Within r²SCAN+rVV10, a Co-for-Bi substitution (Co_Bi) in rhombohedral bismuth(III) telluride (R3̄m, #166) (remark: this charge state isn't settled) is found to have a distance from the Co atom to its nearest neighbour, Te (charge 0) of 2.63 Å and a displacement of the Co atom from the lattice site (charge 0) of 0.36 Å.
Within PBEsol ΔSCF on HSE06 geometries, a Hf atom (bonded to 6 O at 2.04 to 2.20 Å; 2.4 Å from the defect's centre; 1.3 Å into the amorphous HfO2 from the interface) at an O vacancy (charge 0; 0.7 Å into the amorphous In3GaZn2O8 from the interface) in a stack of amorphous HfO₂ film on amorphous In₃GaZn₂O₈ (remark: atoms' shifts narrowly missed their lab check; one small model of the interface; the frozen core made Hf's shifts 21% too large in test molecules) is found to have a core-level Hf 4f binding-energy shift (relative to the mean line inside the amorphous HfO2 without the defect) of -0.16 eV, an initial-state part of the Hf 4f shift (relative to the mean line inside the amorphous HfO2 without the defect) of -0.06 eV and a final-state (screening) part of the Hf 4f shift (relative to the mean line inside the amorphous HfO2 without the defect) of -0.10 eV.
dissociation of adsorbed Al(CH₃)₂Cl into Al(CH₃)₂* and Cl* on Al-terminated Al₃Ta(110) bearing 8.6 CH₃O per nm² (lateral cell area: 1.4 nm²) was studied in RPBE//rev-vdW-DF2 (remark: the layer has a lower arrangement that the search missed; the saddle has no imaginary mode on a rigid slab; the surface itself rearranges; the layer rearranges into a higher form than its reference, and a lower one may exist; it binds differently on the clean surface; the clean surface's value is doubtful), where its energy of the transition state less that on the clean surface, both relative to the gas equals 4.14 eV.
Within RPBE//rev-vdW-DF2, CH2C(O)CCHC adsorbed on Ir(100) (remark: the same calculation in rev-vdW-DF2 missed its lab check) is found to have a formation energy (against CH4(g), H2O(g) and H2(g)) of 6.83 eV.
the first TS of aqueous Si–N scission in the silicon nitride cluster model Si(NHSiH₃)(NH₂)₂–NHSiH₃ by HF with added HCl (3 further explicit waters, etchant at 1 mol/L, its parts already together, associative path; at this point: Si-F forms) was studied in B3LYP-D4/C-PCM, where its Si-N distance (bond to the leaving group) equals 1.695 Å, its magnitude of the imaginary frequency equals 76 cm-1, its Si-F distance (forming bond) equals 2.546 Å and its angle between the forming bond and the bond to the leaving group equals 175 degrees.
Within DFT-HSE06, interstitial Ag (Agᵢ) in zircon-type ZrSiO₄ (remark: a lower state may be missing; the carriers may be the host's own; a charge may not be stable; a further charge may be stable; this method missed its lab check) is found to have a highest stable charge of 3 e.
Within DFT-r2SCAN, an O atom (bonded to 2 Ga and 1 Zn; 3.57 Å from the defect) at interstitial H (charge -1; as a hydroxyl; nearest metals Ga at 2.3 Å, Ga at 2.6 Å, Ga at 2.7 Å, Zn at 3.0 Å and Ga at 3.2 Å) in amorphous ternary oxide containing gallium and zinc in a mole ratio of 5 to 1 (remark: such values missed their lab check; a learned potential made the glass; metals trap two of the electrons; includes a lasting rearrangement of the glass) is found to have a quadrupole coupling C_Q of ¹⁷O of 5.61 MHz and a field-gradient asymmetry η of 0.39.
An O atom (bonded to 4 Zn at 1.91 to 1.98 Å) in amorphous ternary oxide containing indium and zinc in a mole ratio of 1 to 5 (sample 3, generated by quenching, no defect introduced) was studied in DFT-r2SCAN (remark: such values missed their lab check; a learned potential made the glass), where its quadrupole coupling C_Q of ¹⁷O equals 1.63 MHz and its field-gradient asymmetry η equals 0.32.
Within r²SCAN ΔSCF on r²SCAN+rVV10 geometries, a surface O atom (bonded to 2 Hf; 3.6 Å below the adsorbate-free surface's top heavy atom) beside intact adsorbed SiH(NMe2)3 on fluorinated monoclinic HfO₂(1̄11) surface (18.3 F/nm²) (θ = 0.76 nm⁻²) (remark: its lab check passed, but had no case like this; the surface is metastable, as it has a lower form; a bond of the surface opens) is found to have a core-level O 1s binding energy (from the vacuum level of the adsorbate-free surface, calibrated to one measured line) of 536.83 eV, a core-level O 1s binding-energy shift (relative to the substrate's own line) of -1.01 eV, an initial-state part of the O 1s shift (relative to the substrate's own line) of -0.88 eV and a final-state (screening) part of the O 1s shift (relative to the substrate's own line) of -0.13 eV.
Within r²SCAN+rVV10, a free-standing (101) film of 8 cation layers cut from polar orthorhombic (Pca21) ZrO2 (polar axis c, with 2 × (OH⁻ added on the positive face and H⁺ added on the negative face) per 37 Å² cell) (remark: not checked against measurements; includes the effect of the field from its faces' net charge; the bare film is only metastable; it may have no barrier to the lower form; only metastable) is found to have an energy change from the bare film (per pair of charges put on the faces, taking up H2O, negative if favorable) of -2.326 eV.
Within DFT-r2SCAN, polar orthorhombic (Pca21) ZrO2 with Mg on 3.12% of the cation sites, compensating vacancies on 1.56% of the O sites and uncompensated vacancies on 3.12% of the O sites (stress-free, one quasi-random Zr31MgO61 cell, single domain, axis 1 the long one and 3 along the polarization as counted from fluorite) (remark: not checked against measurements; functionals disagree widely) is found to have a piezoelectric constant d33 of -2.4 pm/V and a piezoelectric constant d33,f of a clamped film (along c) of -3.45 pm/V.
Within r²SCAN+rVV10, a wurtzite Zn₀.₆₇Mg₀.₃₃O(0001) capacitor with Hf(0001) electrodes under short-circuit boundary conditions (8 cation monolayers, zigzag-chain minority-cation order, hcp Hf epitaxially strained to the film, single-domain state) (remark: not checked against measurements) is found to have a lower principal strain of the electrode to fit the film (positive if tensile) of 1.7 % and a higher principal strain of the electrode to fit the film (positive if tensile) of 1.7 %.